Simulation summary

[B2GP-PLYP-D3(BJ)//ωB97X-D3(BJ)] gas-phase dissociative electron attachment e⁻ + EtSH → CH3CHSH + H⁻, parent molecule: ethanethiol (remark: not checked against measurements): reaction threshold energy from thermochemistry at 0 K = 3.37 eV
[ωB97M(2)//PBE0-D3(BJ)] gas-phase reaction BCl3(thf) → BCl3 + THF, thf: tetrahydrofuran (remark: this method missed its lab check): bond-breaking enthalpy at 298 K = 77.1 kJ/mol
[B2GP-PLYP-D3(BJ)//ωB97X-D3(BJ)] gas-phase DEA pathway from GaF(OH) to the fragment anion OH⁻ and its neutral counterpart GaF (remark: not checked against measurements): reaction threshold energy from thermochemistry at 0 K = 0.19 eV
[scalar-relativistic r²SCAN] isolated Ne⁰–Ba⁰ atom pair, lowest electronic state found, interaction energy divided by the bare nuclear Coulomb repulsion (remark: not checked against measurements): screening function χ at an internuclear separation of 3.25 Å = 3.92e-05, screening function χ at an internuclear separation of 3.5 Å = 3.3e-05
[scalar-relativistic Hartree-Fock] isolated Fe⁰–Pb⁰ atom pair, lowest electronic state found, classical scattering, repulsive part of the potential, vs. center-of-mass energy (remark: not checked against measurements): transport cross-section σtr at E = 100 eV = 4.98 Å², transport cross-section σtr at E = 300 eV = 3.07 Å², transport cross-section σtr at E = 1000 eV = 1.67 Å², transport cross-section σtr at E = 3000 eV = 0.919 Å²
[rev-vdW-DF2//r²SCAN+rVV10] bare Ir(111), reaction N2H4 → NHNH2* + H* (dissociative adsorption), 1.02 nm² cell (remark: r2SCAN+rVV10 missed its lab check on barriers): activation barrier relative to the adsorbed state = 0.71 eV, ETS relative to separated reactants = -0.88 eV, activation energy of the reverse reaction = 0.56 eV
[rev-vdW-DF2] CH3CHC(O)CHCHCHCH* + O* -> CH3CHC(O)CHCHCHC* + OH* on Rh (111): r(C···H) of the scissile bond in the transition structure = 1.43 Å, H–O distance in the transition state, forming bond = 1.25 Å, magnitude of the imaginary vibrational wavenumber at the saddle point, slab kept rigid = 1679 cm-1, Q_ads^TS (Bader, net) = -1.26 e, ZPE correction to the forward barrier = -0.15 eV
[DFT-r2SCAN] copper (Fm-3m, #225), pure shear stress on the (001) plane in the [100] direction: volumetric strain at a shear strain of 1.4% = 0.0 %, volumetric strain at a shear strain of 3.5% = 0.1 %, volumetric strain at a shear strain of 7% = 0.4 %, volumetric strain at a shear strain of 8.8% = 0.6 %, volumetric strain at a shear strain of 10.5% = 0.8 %, volumetric strain at a shear strain of 11.2% = 0.9 %
[non-spin-polarized r²SCAN+rVV10//rev-vdW-DF2 in VASP] elementary step HCO* → CO* + H* on the CoAl(110) surface (remark: the same calculation in rev-vdW-DF2 missed its lab check; these minima needn't be the lowest): ΔE‡_fwd relative to the local minimum adjoining the TS on the reactant side = 0.780 eV, Ea,rev from the local minimum directly following the TS = 1.631 eV
[PBE0-D3(BJ)] gas-phase reaction Al(N(CH3)2)2Cl → AlH(N(CH3)2)Cl + CH3NCH2: imaginary frequency of the transition state (magnitude) = 557 cm-1, r(C···H) of the scissile bond in the transition structure = 1.736 Å, r(Al···N) of the scissile bond in the transition structure = 1.96 Å, Al–H distance in the transition state, forming bond = 1.707 Å
[ωB97M(2)//PBE0-D3(BJ)] gas-phase reaction CuCp(NCMe) → CuCp + MeCN, NCMe: acetonitrile (remark: this method missed its lab check): bond-breaking enthalpy at 298 K = 169.3 kJ/mol
[optB88-vdW//rev-vdW-DF2] CH3O adsorbed on PtSi(011) with Si termination (axes b < a < c), lateral cell area: 1.58 nm² (remark: not checked against measurements): mean formation energy per adsorbate at 0.6 per nm², referenced to CH4(g), H2O(g) and H2(g) = -0.56 eV, mean formation energy per adsorbate at 2.5 per nm², referenced to CH4(g), H2O(g) and H2(g) = -0.61 eV, mean formation energy per adsorbate at 3.8 per nm², referenced to CH4(g), H2O(g) and H2(g) = -0.62 eV, mean formation energy per adsorbate at 5.1 per nm², referenced to CH4(g), H2O(g) and H2(g) = -0.63 eV
[r²SCAN-D4//ωB97X-D3(BJ)] gaseous C6H6, name: benzene (remark: this method's mean absolute error is over its lab check's limit): ionisation energy (vertical) = 9.24 eV
[one-shot HSE06 on r²SCAN+rVV10 orbitals and geometries] a free-standing (-111) film of 6 cation layers cut from monoclinic (P21/c) HfO2, bare, doped with 2 N for O and 1 O vacancy per 44 Å² cell, dopants in the outermost cation layer (remark: the same calculation in r2SCAN+rVV10 missed its lab check): segregation energy relative to the middle of the film (negative if favorable) = -0.490 eV per N
[DFT-r2SCAN] InGaZnO4 with an amorphous structure, In atom (neighbours O at 2.11, 2.17, 2.20, 2.32 and 2.40 Å; H at 1.82 Å; nearest metal Ga at 3.04 Å; 1.82 Å from the defect) at an O vacancy holding one H (charge -1; as H on metal; the missing O was bonded to 2 In and 1 Ga; nearest metals In at 1.9 Å, In at 2.5 Å, Ga at 3.1 Å, Ga at 3.7 Å and Ga at 3.8 Å) (remark: such values missed their lab check, which had only other elements; a learned potential made the glass; it may ionize in a larger cell; metals trap two of the electrons, and in HSE06 such forms are almost never as stable as charge +1): quadrupole coupling constant C_Q of ¹¹⁵In = 358 MHz, electric field gradient asymmetry parameter = 0.61
[r²SCAN+rVV10] Fe grown pseudomorphically on Cu(100), 3 ML: surface work function = 4.79 eV, shortest bond from the contact layer to a substrate Cu atom = 2.58 Å, first-layer Bader charge per atom = 0.14 e, absolute value of the Hirshfeld-projected spin moment per atom, top layer = 2.97 μB, top-layer d-band center, εd − EF = -1.18 eV
[r²SCAN-D4//PBE0-D3(BJ)] gas-phase reaction SeH(CF3) → Se + CHF3 (remark: not checked against measurements): 298 K reaction enthalpy = 151.7 kJ/mol
[transition-state theory with Eckart tunneling on ωB97M-V//ωB97X-D3(BJ)] gas-phase silylation Ti(N(CH3)2)3Cp + SiH4 → Ti(N(CH3)2)2(SiH3)Cp + HN(CH3)2 (remark: not checked against measurements): common logarithm of the limiting high-pressure reaction probability per collision at 100 °C = -22.0, common logarithm of the limiting high-pressure reaction probability per collision at 200 °C = -18.3, common logarithm of the limiting high-pressure reaction probability per collision at 300 °C = -15.8, common logarithm of the limiting high-pressure reaction probability per collision at 400 °C = -14.1
[r²SCAN on r²SCAN+rVV10 geometries] gaseous triphenylbismuth (BiPh3), C atom (bonded to 2 C and Bi; one of 3 alike), molecule in vacuo: Bader charge on C in the ground state = -0.38 e, net Bader charge of the core-ionized carbon atom, core-hole charge included = -1.26 e
[DFT (LDA)] polar orthorhombic (Pca21) ZrO2 with Mg on 3.12% of the cation sites and compensating vacancies on 1.56% of the O sites, coherently strained (111) film, +2% biaxial, disorder represented by one Zr31MgO63 quasirandom cell, single ferroelectric domain, 1-axis long, 3-axis parallel to the fluorite-referenced polarization (remark: not checked against measurements): elastic stiffness coefficient c44 (Voigt notation) = 66 GPa, elastic stiffness coefficient c55 (Voigt notation) = 59 GPa, elastic stiffness coefficient c66 (Voigt notation) = 95 GPa
[DLPNO-CCSD(T)/CBS//B3LYP-D4 plus ωB97M-V/SMD solvation] aqueous cleavage of the Si-F bond of Si(OH)3-F by water (helped by NH4⁺), 1 M etchant, 3 more waters treated explicitly, associative channel, distinct from the lowest-lying path found (remark: this method missed its lab check): effective activation Gibbs energy at 25 °C (maximum rise above the lowest preceding minimum, reactants included) = 97.5 kJ/mol
[rev-vdW-DF2] CHCC adsorbed on the Si-terminated CoSi2(111) surface precovered with 16.1 Si atoms/nm², lateral cell area: 1.12 nm²: net adsorbate charge (Bader partitioning of the electron density) = -1.78 e, adsorption-induced work function change = -0.37 eV, harmonic ν_max of the adsorbate = 3105 cm-1
[PBEsol (partly with r²SCAN force constants) + T-matrix and Boltzmann transport] zinc-blende InP (F-43m), Ga on In's site, neutral, 1e20 defects/cm³ (remark: the same calculation in r2SCAN missed its lab check): decrease in the lattice contribution to the thermal conductivity at 300 K = 36 %, 1/κ_defective − 1/κ_pristine at 300 K = 11 m K/kW
[RPBE-D3//r²SCAN+rVV10] tBuOH adsorbed on Si0.5Ge0.5(100)-(2×1), with one H on each dimer atom, molecularly adsorbed at 0.82 per nm² (remark: not checked against measurements; one random arrangement of the alloy; at best metastable, as a reacted form is lower in r2SCAN+rVV10): E_ads (negative for stable adsorption) = -0.31 eV
[r²SCAN+rVV10] methyl-terminated amorphous SiO2 with residual OH (2.8 Si-CH3 and 1.4 OH per nm²), a model of SiOCH, 1-hexyne adsorbed, slab cell with a surface area of 1.45 nm² (remark: one patch of a glass that a learned potential made; the slab may have a lower form): shortest distance from the molecule's C to the surface's H = 2.15 Å, net QTAIM (Bader) charge of the adsorbed species = 0.05 e
[DFT-HSE06] polar orthorhombic (Pca21) HfO2 with Ti on 9.38% of the cation sites, stress-free, one quasi-random Hf29Ti3O64 cell, single domain, axis 1 the long one and 3 along the polarization as counted from fluorite (remark: not checked against measurements): piezoelectric constant e33 = -1.80 C/m2, piezoelectric constant e31 = -3.28 C/m2, piezoelectric constant e32 = -1.96 C/m2, piezoelectric constant e15 = -0.64 C/m2, piezoelectric constant e24 = 0.49 C/m2
[ωB97X-D3(BJ)] gaseous SnFCl⁺, doublet, cation of: chlorofluorotin: stockholder (Hirshfeld) charge on Sn = 1.09 e, stockholder (Hirshfeld) charge on F = -0.18 e, stockholder (Hirshfeld) charge on Cl = 0.09 e, Sn Hirshfeld spin population = 0.55, F Hirshfeld spin population = 0.15, Cl Hirshfeld spin population = 0.30
[PBE0-D3(BJ)/SMD//B3LYP-D4] Si–O bond cleavage in Si(OH)2F-OSi(OH)3 (a cluster model of SiO2) by OH⁻ in aqueous solution, associative pathway, 6 additional explicit waters, etchant concentration 1 mol/L (remark: this method missed its lab check): reactant-complex free energy at 25 °C, referenced to the free reactants = -47.4 kJ/mol, first transition-state free energy with respect to infinitely separated reactants (silicon–oxygen bond formation and hydrogen transfer, 25 °C) = -19.8 kJ/mol, ΔG(separated reactants → intermediate adduct) at 25 °C = -38.8 kJ/mol, Gibbs energy at 25 °C of the second transition state, where the silicon–oxygen bond breaks, referenced to infinitely separated reactants = 2.1 kJ/mol, G(product complex) − G(separated reactants) at 25 °C = -41.3 kJ/mol
[PBE0-D4//rev-vdW-DF2] sublimation of 1/2 mol of solid Ga2I6 to give 1 mol of gaseous GaI3, crystal of discrete molecules packed in P21/c, 2 f.u. in the primitive cell (remark: the same calculation in rev-vdW-DF2 missed its lab check on differences between like compounds): E_sub (no ZPE or thermal corrections) = 123.6 kJ/mol, ΔH_subl at T = 298 K = 118.7 kJ/mol
[r²SCAN+rVV10] (001)-oriented polar orthorhombic Hf0.5Zr0.5O2 (space group Pca2_1) between short-circuited (110)-oriented molybdenum electrodes, 8 cation layers thick, ordered alloy, bcc Mo strained to match the film, abrupt single-domain model, polarization referenced to cubic fluorite, top interface with all outermost cations replaced by Y and 1/2 O removed per outermost cation, polarization pointing toward that interface (remark: not checked against measurements): out-of-plane E-field in the film (negative if depolarizing) = -3.5 MV/cm
[rev-vdW-DF2//r²SCAN+rVV10] clean Co(0001), reaction MoCl5 → MoCl5* (between the inhibitors) at a full inhibitor layer of acetic acid (bound by AcOH → C2H3O2* + ½ H2; 6.8 per nm²), less one molecule per cell,, slab cell with a surface area of 1.47 nm² (remark: not checked against measurements; the inhibitors move aside, over an unknown barrier; the top may be a constrained point on the way into the layer): ETS relative to the separated reactants = -1.27 eV
[DFT-r2SCAN] Sc at the Σ3 (112)[1-10] symmetric tilt grain boundary of bcc Mo, one solute per 0.73 nm² of boundary area (remark: this method missed its lab check): ΔE_seg for the most stable segregation site, bulk Mo substitutional reference (negative = attractive) = 0.00 eV